{"formula": "non-crystalline Sb₂₅As₁₄Se₆₁", "xc": "r2SCAN with HSE06's shift", "calculated Tauc gap [eV]": 1.528, "n at 1550 nm": 3.015}
{"formula": "orthorhombic IrSm₃", "sg": "#62", "xc": "r2SCAN", "hull distance [meV per atom]": 2, "DFT+SOC formation energy [eV/atom]": -0.558}
{"formula": "hexagonal PdBaO₃", "sg": "#185", "case": "at 300 K", "xc": "r2SCAN", "phonon thermal conductivity [W/(m K)]": 11, "lattice contribution to the thermal conductivity with 100 nm grains [W/(m K)]": 8.7, "phonon thermal diffusivity [mm²/s]": 5.0}
{"formula": "Ti3Rh2IrGa3", "sg": "P-62m", "xc": "r2SCAN", "electric field gradient Vzz at Ir [×10²¹ V/m²]": 33.7, "iridium electric field gradient (EFG) asymmetry parameter": 0.00, "magnitude of the Ir quadrupole coupling constant [MHz]": 664, "highest zero-field quadrupole resonance frequency of the Ir nuclei [MHz]": 332}
{"formula": "triclinic MoTl₆Br₁₂", "sg": "#2", "xc": "r2SCAN+rVV10", "DOS at EF [per eV per atom]": 0.21}
{"formula": "CuCd2InS4", "sg": "I-42m", "xc": "GW (G₀W₀@r2SCAN)", "calculated energy band gap [eV]": 1.36}
{"formula": "orthorhombic RuCr", "sg": "#65", "xc": "r2SCAN with spin–orbit coupling", "MAE per unit volume [MJ/m³]": 0.0060, "magnetic anisotropy energy (MAE) [meV per magnetic atom]": 0.0010}
{"formula": "MgCN2", "sg": "I-42d", "case": "at 300 K", "xc": "r2SCAN", "wavenumber below which modes carry 90% of the heat in a polycrystal with 100 nm grains [cm^-1]": 277}
{"formula": "orthorhombic In₄AuCa", "sg": "#51", "xc": "r2SCAN", "magnitude of the Au quadrupole coupling constant [MHz]": 279, "highest zero-field quadrupole resonance frequency of the Au nuclei [MHz]": 150}
{"formula": "rhombohedral HfMgF₆", "sg": "#148", "case": "electron transport", "xc": "HSE06 with spin–orbit coupling", "Seebeck coefficient α for a doping density of 1e+20/cm³ at 900 K [μV K⁻¹]": -413, "Seebeck coefficient α for a doping density of 1e+21/cm³ at 900 K [μV K⁻¹]": -239}
{"formula": "tetragonal Zn₃Au₂Pt", "sg": "#123", "case": "197Au Mössbauer spectroscopy", "xc": "r2SCAN", "Au quadrupole splitting [mm/s]": 0.95, "electric field gradient Vzz at Au [×10²¹ V/m²]": 8.97, "gold electric field gradient (EFG) asymmetry parameter": 0.00}
{"formula": "trigonal Al₄ZnFe₇", "sg": "#164", "xc": "r2SCAN", "electric field gradient Vzz at Zn [×10²¹ V/m²]": 2.95, "zinc electric field gradient (EFG) asymmetry parameter": 0.47}
{"formula": "triclinic Fe₂LiBr₈", "sg": "#2", "xc": "r2SCAN+U+rVV10", "electron mass 3° off the [110] direction [m₀]": 18}
{"formula": "cubic CoCr", "sg": "#221", "xc": "r2SCAN", "m(Cr) [μ_B]": 1.80, "m(Co) [μ_B]": 1.26}
{"formula": "monoclinic HgCu₂Cs₃F₉", "sg": "#5", "xc": "r2SCAN+U", "electric field gradient Vzz at Hg [×10²¹ V/m²]": -2.04, "mercury electric field gradient (EFG) asymmetry parameter": 0.83}
{"formula": "YVPd6", "sg": "P4/mmm", "xc": "r2SCAN with spin–orbit coupling", "MAE per unit volume [MJ/m³]": -0.15}
{"formula": "tetragonal Al₂IrFe", "sg": "#123", "xc": "r2SCAN with spin–orbit coupling", "MAE per unit volume [MJ/m³]": 1.17, "magnetic anisotropy energy (MAE) [meV per magnetic atom]": 0.38}
{"formula": "tetragonal Pd₉V₂Y", "sg": "#123", "xc": "r2SCAN", "average partial charge on yttrium by Bader partitioning [e]": 1.72, "average partial charge on vanadium by Bader partitioning [e]": 1.28, "average partial charge on palladium by Bader partitioning [e]": -0.47}
{"formula": "NaGdHgF6", "sg": "P3", "xc": "r2SCAN with spin–orbit coupling", "MAE per unit volume [MJ/m³]": 0.17, "magnetic anisotropy energy (MAE) [meV per magnetic atom]": 0.12}
{"formula": "BaIr3Si7", "sg": "R-3c", "xc": "r2SCAN", "magnitude of the Ir quadrupole coupling constant [MHz]": 129, "highest zero-field quadrupole resonance frequency of the Ir nuclei [MHz]": 69.0}
{"formula": "monoclinic NiTaBaS₃", "sg": "#11", "xc": "r2SCAN", "average partial charge on barium by Bader partitioning [e]": 1.42, "average partial charge on nickel by Bader partitioning [e]": 0.29, "average partial charge on tantalum by Bader partitioning [e]": 1.83, "average partial charge on sulfur by Bader partitioning [e]": -1.18}
{"formula": "tetragonal Ga₂Ir₂MnTi₂Mg", "sg": "#115", "xc": "r2SCAN", "electric field gradient Vzz at Mn [×10²¹ V/m²]": -0.23, "magnitude of the Mn quadrupole coupling constant [MHz]": 1.83, "highest zero-field quadrupole resonance frequency of the Mn nuclei [MHz]": 0.550}
{"formula": "RbFeP2O7", "sg": "P21/c", "xc": "r2SCAN with spin–orbit coupling", "m_orb(Fe) for M ∥ [1 0 0.40] [μ_B]": 0.013, "m_orb(Fe) for M ∥ [−0.21 0 1] [μ_B]": 0.013}
{"formula": "hexagonal Al₂AuMg₆", "sg": "#189", "xc": "r2SCAN", "electric field gradient Vzz at Au [×10²¹ V/m²]": 13.3, "gold electric field gradient (EFG) asymmetry parameter": 0.00, "magnitude of the Au quadrupole coupling constant [MHz]": 176, "highest zero-field quadrupole resonance frequency of the Au nuclei [MHz]": 88.0}
{"formula": "monoclinic CuIr₂La₂", "sg": "#15", "xc": "r2SCAN", "electric field gradient Vzz at Ir [×10²¹ V/m²]": -38.2, "iridium electric field gradient (EFG) asymmetry parameter": 0.82}
{"formula": "monoclinic Y₃LiSi₂O₈F₂", "sg": "#15", "xc": "r2SCAN", "electron polaron effective mass [m₀]": 2.4}
{"formula": "orthorhombic zirconium diarsenide", "sg": "#62", "case": "electron transport", "xc": "HSE06 with spin–orbit coupling", "Seebeck coefficient α for a doping density of 1e+19/cm³ at 600 K [μV K⁻¹]": -8}
{"formula": "monoclinic AlCa₅", "sg": "#12", "xc": "r2SCAN", "ρλ along the worst axis [×10⁻¹⁶ Ω m²]": 46.9}
{"formula": "Rb3(B12H12)Cl", "sg": "R-3m", "case": "holes", "xc": "HSE06 with spin–orbit coupling", "remark": "The holes are so heavy that they may hop rather than move in bands, which the calculation assumes", "Seebeck coefficient α for a doping density of 1e+18/cm³ at 900 K [μV K⁻¹]": 838, "Seebeck coefficient α for a doping density of 1e+19/cm³ at 900 K [μV K⁻¹]": 639, "Seebeck coefficient α for a doping density of 1e+20/cm³ at 900 K [μV K⁻¹]": 441, "Seebeck coefficient α for a doping density of 1e+21/cm³ at 900 K [μV K⁻¹]": 242}
{"formula": "tetragonal strontium gallium tantalate", "sg": "#87", "case": "tungsten substituting for tantalum (W_Ta), in the growth that favours it most", "xc": "r2SCAN with HSE06 band edges", "remark": "further charges may be stable", "defect formation energy of the +1 charge state for EF at the valence band edge [eV]": -3.35, "defect formation energy of the 0 charge state for EF at the valence band edge [eV]": 0.71, "defect formation energy of the -1 charge state for EF at the valence band edge [eV]": 5.20, "defect formation energy of the -2 charge state for EF at the valence band edge [eV]": 10.69, "defect formation energy of the -3 charge state for EF at the valence band edge [eV]": 17.07}
{"formula": "tetragonal Ga₅PtU", "sg": "#123", "xc": "r2SCAN", "electric field gradient Vzz at Pt [×10²¹ V/m²]": -7.28, "platinum electric field gradient (EFG) asymmetry parameter": 0.00}
{"formula": "orthorhombic Al₃Au₂Ca₃", "sg": "#62", "xc": "r2SCAN", "electric field gradient Vzz at Au [×10²¹ V/m²]": 10.1, "gold electric field gradient (EFG) asymmetry parameter": 0.39, "magnitude of the Au quadrupole coupling constant [MHz]": 133, "highest zero-field quadrupole resonance frequency of the Au nuclei [MHz]": 68.2}